DFT results

We ran r2SCAN on the (100) surface of Zr3O3N2 [Cm] and found that its γ_surf is 1.3 J m-2.
When HfZr2C3(001) [Immm] is calculated with r2SCAN, the γ_surf is 1.8 J m-2.
We ran r2SCAN+rVV10 on Na2SeS(10-10) [P-6m2] and found that its γ_surf is 0.4 J m-2.
We ran r2SCAN on the (10-11) surface of Be3B13N15 [R3m] (remark: may be polar) and found that its γ_surf is 2.4 J m-2.
We ran r2SCAN on Zr8O3N2(22-1) [C2/m] and found that its γ_surf is 1.8 J m-2.
When the (11-1) surface of PdSbO4 [P21/c] is calculated with r2SCAN, the γ_surf is 0.8 J m-2.
We ran r2SCAN on Tl4MoO5(112) [I-4] and found that its γ_surf is 0.2 J m-2.
When PbZrO4(010) [P2/c] is calculated with r2SCAN, the γ_surf is 1.0 J m-2.
We ran PBEsol on the (0001) surface of W2OsN [P-6m2] and found that its γ_surf is 2.8 J m-2.
We ran r2SCAN on HfTi2N3(101) [Pnma] and found that its γ_surf is 1.8 J m-2.
We ran r2SCAN on LiYO2(10-17) [R-3m] (remark: perhaps lowered by a distortion) and found that its γ_surf is 0.8 J m-2.
When Ir2GaAl(110) [Fm-3m] is calculated with r2SCAN, the γ_surf is 1.5 J m-2.
When the (116) surface of BaO [I41md] is calculated with r2SCAN, the γ_surf is 0.6 J m-2.
When Ni2Pd4Pt3(109) [I4mm] is calculated with r2SCAN, the γ_surf is 1.7 J m-2.
We ran r2SCAN+U+rVV10 on Mn13Ge2I24(01-1) [P-1] and found that its γ_surf is 0.2 J m-2.
When chopinite tribasic magnesium phosphate(20-1) [P2_1/c] is calculated with r2SCAN, the γ_surf is 0.8 J m-2.